transition-state theory on rev-vdW-DF2//r2SCAN+rVV10 run on Cu (111), bare, tetrakis(dimethylamido)hafnium adsorbed on a full inhibitor layer of 2,2,6,6-tetramethyl-3,5-heptanedione (enol) (bound by Hthd → C11H19O2* + ½ H2; 1.3 per nm²), less one molecule per cell,, 1.48 nm² cell, gas at 10 Pa (remark: not checked against measurements; with estimated vibrations) finished: log10 of the equilibrium fractional coverage by the intact molecule, ignoring reactions (250 °C) = -5.4
transition-state theory on r2SCAN+rVV10 run on amorphous Al2O3 film surface with an areal OH density of 7.2/nm², H2 adsorbed on a full inhibitor layer of 1,2,4-triazole (bound by triazole + OH* → C2H2N3* + H2O; 2.7 per nm²), 1.11 nm² cell, gas at 10 Pa (remark: this method missed its lab check on layers' densities and losses; one patch of a glass that a learned potential made; the slab has a lower form) finished: log10 of the equilibrium fractional coverage by the intact molecule, ignoring reactions (250 °C) = -9.1